First-principles data

With SevenNet-l3i5 (machine-learned potential), we obtain for the Cr-Fe compound CrFe2 in Fmmm, No. 69 (ε_biax = +0.5% in the (001) plane) (remark: doubtful: it relaxed to a cell whose proportions differ from the given one's by over 8%) a ΔE vs. the undeformed cell of 0.650 meV/atom and an average in-plane normal stress (+ tensile, − compressive) of 1.887 GPa.
Calculations on CuAl2-type FeSn2 (AFM, alternating (100) planes) with DFT-PBEsol yield a total magnetic moment per atom of 0.0 μB/atom.
With DFT-PBE, we obtain for Ge2Si3 in R3m, No. 160 (ε_biax = -2.4% in the (0001) plane) a cell volume per atom of 21 Å³/atom.
Calculations on InGaAl2O6 in R3 (-2.4% uniaxial strain along [0001]) with DFT-PBEsol yield a ΔE vs. the undeformed cell of 5.137 meV/atom and a σ_uniaxial (tensile > 0) of -6.718 GPa.